At the r2SCAN level, Co replacing Ag (CoAg) (site 1 of 2) in BeAg2SiSe4 (I-4) (1 in 10) shows a total spin moment per cell of 2 Bohr magnetons and a maximum site-projected spin moment of 1.917 Bohr magnetons.
At the r2SCAN level, a (001) slab of intermetallic PtNiZn3 (C2/c) (4.3 Å film) shows a nearest-neighbor distance averaged over all atoms of 2.517 Å, a distance between the top and bottom atomic planes of the slab of 2.600 Å and a smallest interatomic separation of 2.480 Å.